Calculated properties

## Ru(0001), with a full layer of H in fcc hollows, surface Ru atom (bonded to 2 H and 9 Ru, and to Si of the adsorbate; 0.1 Å above the adsorbate-free surface's top heavy atom; one of 2 alike) beside intact adsorbed SiF2, coverage 0.99 per nm²
r2SCAN ΔSCF on r2SCAN+rVV10 geometries results
remark: its lab check passed, but had no case like this; a bond of the surface opens
Ru 3d5/2 core-level binding energy relative to EF (calibrated against one experimental peak): 279.77 eV
Ru 3d5/2 chemical shift referenced to the substrate's own Ru 3d5/2 line: -0.22 eV
initial-state contribution to the Ru 3d5/2 core-level shift relative to the substrate peak: -0.31 eV
final-state term of ΔEB(Ru 3d5/2) relative to the substrate peak: 0.09 eV